Simulation summary

Calculations on Na2VCS [P-6m2] with GGA-PBEsol yield an electronic density of states near the Fermi level (within about 0.2 eV) of 0.603 states/eV per atom, a spin polarisation of the electronic states near the Fermi level of 27.96 % and a highest spin magnetic moment among all atomic sites of 0.834 Bohr magnetons.
With vdW-DF-cx, we obtain for HfKLaO6Ru [F-43m, cubic] an electronic density of states near the Fermi level (within about 0.2 eV) of 0.315 states/eV per atom, a spin polarisation of the electronic states near the Fermi level of -53.79 % and a highest spin magnetic moment among all atomic sites of 1.218 Bohr magnetons.
With r²SCAN, we obtain for HgPb4Rh [I422, tetragonal] (under uniaxial strain of -0.75% in the [100] direction) an electronic density of states near the Fermi level (within about 0.2 eV) of 0.553 states/eV per atom, an E_strained − E_unstrained of 0.191 meV per atom and a uniaxial tensile stress (negative in compression) of -0.319 GPa.
Calculations on AgPd2Sn [F-43m, cubic] (at the lattice parameters of AgCu2Sn) with GGA-PBEsol yield an electronic density of states near the Fermi level (within about 0.2 eV) of 0.357 states/eV per atom and a mean carrier speed at the Fermi energy of 10.06 10⁵ m/s.
With DFT-LDA, we obtain for InSn5 [F222, orthorhombic] (-2% (001) biaxial strain) an electronic density of states near the Fermi level (within about 0.2 eV) of 0.511 states/eV per atom.
Calculations on W3Cu [Cmmm] (at 4.5 GPa) with PBE+rVV10L yield an electronic density of states near the Fermi level (within about 0.2 eV) of 0.610 states/eV per atom and a mean carrier speed at the Fermi energy of 5.106 10⁵ m/s.
Calculations on delafossite CoO2Pt with DFT-LDA yield an electronic density of states near the Fermi level (within about 0.2 eV) of 0.198 states/eV per atom and a mean carrier speed at the Fermi energy of 5.612 10⁵ m/s.
Calculations on Cu3Mn [Cmmm, orthorhombic] (under uniaxial strain of +0.75% in the [010] direction) with GGA-PBE (remark: not the ground state) yield an electronic density of states near the Fermi level (within about 0.2 eV) of 0.452 states/eV per atom, a mean carrier speed at the Fermi energy of 4.554 10⁵ m/s, a spin polarisation of the electronic states near the Fermi level of -34.97 % and a highest spin magnetic moment among all atomic sites of 3.379 Bohr magnetons.
With PBE+SOC, we obtain for Cu2InLu [Fm-3m, cubic] (at the lattice parameters of LuAu2In) an electronic density of states near the Fermi level (within about 0.2 eV) of 0.400 states/eV per atom and a mean carrier speed at the Fermi energy of 7.044 10⁵ m/s.
With GGA-PBE, we obtain for Si4Ge3C [P-43m] (remark: doubtful) an electronic density of states near the Fermi level (within about 0.2 eV) of 0.051 states/eV per atom.
Calculations on Br2MoP2V [P-6m2, hexagonal] (at the lattice parameters of MoVP2Cl2) with LAK yield an electronic density of states near the Fermi level (within about 0.2 eV) of 0.864 states/eV per atom.
With DFT-LDA, we obtain for AsGa3PSb [P3m1, trigonal] ((0001) biaxial strain, ε_∥ = +1.5%, ε_⊥ = 0) an electronic density of states near the Fermi level (within about 0.2 eV) of 0.032 states/eV per atom, an E_strained − E_unstrained of 5.425 meV per atom and a mean in-plane stress σ_∥ (positive = tensile) of 2.394 GPa.
With GGA-PBE, we obtain for B2CoFe2Ni [Fmm2, orthorhombic] an electronic density of states near the Fermi level (within about 0.2 eV) of 0.926 states/eV per atom, a spin polarisation of the electronic states near the Fermi level of -36.36 % and a highest spin magnetic moment among all atomic sites of 1.929 Bohr magnetons.
With GGA-PBE, we obtain for TiCrN2 [P3m1] (-1.5% uniaxial strain along [0001]) an electronic density of states near the Fermi level (within about 0.2 eV) of 0.682 states/eV per atom, a mean carrier speed at the Fermi energy of 3.341 10⁵ m/s, a spin polarisation of the electronic states near the Fermi level of -20.04 %, a highest spin magnetic moment among all atomic sites of 2.078 Bohr magnetons, an E_strained − E_unstrained of 0.700 meV per atom and a uniaxial tensile stress (negative in compression) of -1.153 GPa.
Calculations on Al2C3Hf5 [R-3m, rhombohedral] (-3.6% (0001) biaxial strain) with GGA-PBE (remark: doubtful) yield an electronic density of states near the Fermi level (within about 0.2 eV) of 0.294 states/eV per atom.
Calculations on PbTe2Zn [R-3m, rhombohedral] with GGA-PBEsol yield an electronic density of states near the Fermi level (within about 0.2 eV) of 0.213 states/eV per atom and a mean carrier speed at the Fermi energy of 6.192 10⁵ m/s.